Computed values

- a (001) superlattice of perovskite SrTiO3 and SrHfO3, 3 and 1 cation planes in turn, stress-free, space group Pc, pseudocubic axes a ≤ b, single domain at 0 K and fixed strain: PBEsol (remark: the same calculation in r2SCAN+rVV10 missed its lab check; functionals disagree on how polar it is; the cell is polar, so this may be a frozen ferroelectric's response; its symmetry isn't settled; omits the quantum motion that keeps real SrTiO3 non-polar) average static dielectric constant 93.6, ε⊥(ω = 0) normal to the layers 86.3, εs along a 97.3, static εr along b 97.3, static permittivity parallel to the c axis 86.3
- decomposition of adsorbed SiH3Cl to adsorbed SiH3 and adsorbed Cl on silicon-terminated HfSi(210) (indexed with b < c < a): RPBE//rev-vdW-DF2 (remark: it probably has a faster way to split) intrinsic activation energy of the surface step, from the adsorbed reactant 0.03 eV, ETS relative to the gas-phase reactant -0.65 eV
- an extra Ir atom in amorphous ZrSiO4, charge +2, Fermi level at mid-gap, mean over cells' lowest sites: HSE06 on r²SCAN geometries (remark: not checked against measurements; a learned potential made the glass) solution energy relative to an isolated Ir atom -3.66 eV
- otherwise hydrogen-terminated Si(110) surface, band of the symmetric Sn-Cl stretch of Cl bonded to Sn (mixed with the motion of the slab's own bonds; 2 modes per cell) at the reacting site after the step SnCl4(g) → SnCl3* + Cl* (at two bonded surface atoms (bare Si and bare Si)), 1.3 nm² per periodic cell: PBEsol (remark: the product may have lower forms; less sure, as it couples to atoms that were held) intensity-weighted ⟨ν̃_harm⟩ 343 1/cm
- ZnO (wurtzite), Ca content 25% of cation sites, (0001) film with εxx = εyy = -3% in the film plane, one Zn36Ca12O48 SQS supercell, all dipoles reversed together via the layered hexagonal structure: r²SCAN+rVV10 mean anion displacement relative to the cations 1.370 Å, Z* of an anion averaged over its travel -1.95 e
- OH/H-terminated GaN(10-10) (one OH on each top-layer Ga, one H on each top-layer N), Hf atom (in C8H25HfN4; bonded to 4 N, and to 2 O of the surface) of reacted Hf(NMe2)4 (split into C6H18HfN3 (on O) and C2H7N (with H from the slab, with no bond to the surface)), areal coverage of 1.01 per square nanometer: HSE06 ΔSCF on r²SCAN+rVV10 geometries (remark: not checked against measurements; other products may be lower; less sure for a transition metal in a compound) ΔBE(Hf 4f7/2) vs. Hf bound to 4 N in Hf(NMe2)4(g) -0.42 eV
- CH3I on the Si-terminated ZrSi2(021) surface (axes c < a < b): r²SCAN+rVV10//rev-vdW-DF2 (remark: the same calculation in rev-vdW-DF2 missed its lab check on binding energies) adsorption Gibbs free energy ΔG_ads(T, p) at T = 200 °C and p = 10 Pa, harmonic approximation 0.39 eV, adsorption Gibbs free energy ΔG_ads(T, p) at T = 300 °C and p = 10 Pa, harmonic approximation 0.61 eV, adsorption Gibbs free energy ΔG_ads(T, p) at T = 400 °C and p = 10 Pa, harmonic approximation 0.83 eV
- amorphous phase of Zr2Al2O7, reaction Zr-O + H2 → Zr-H + H-O of one molecule with one Zr-O bond, at one 2.12 Å bond picked for a low transition state, with the attacked Zr bonded to 6 O, and the leaving O to 2 Al and 1 Zr at angles of 108° and 130° to the bond, before the molecule comes: r²SCAN+rVV10 (remark: a learned potential made the glass) q_Bader(attacked Zr) 2.66 e, Bader charge on the leaving O atom -1.56 e